First-principles data

Calculations on Ba2PdPt2 (C2/c, #15) with r2SCAN yield a ΔEf of -0.75 eV per atom.

Calculations on Tl5NpS4 (C2/m, #12) with r2SCAN+rVV10 yield a ΔEf of -0.83 eV per atom.

Calculations on C38H34N6O2 (P-1) with r2SCAN+rVV10 yield an electron effective mass m* of 2.80 mₑ.

Calculations on Na5HF4 (R-3m) with r2SCAN yield an electron DOS effective mass of 0.57 mₑ, an effective density of states at the conduction band edge at 300 K of 1.1e+19 cm⁻³, a ΔE to next CB of 0.92 eV, a valence-band hole effective mass of 2.0 mₑ, a m*_DOS,h of 4.1 mₑ and a NV (300 K) of 2.1e+20 cm⁻³.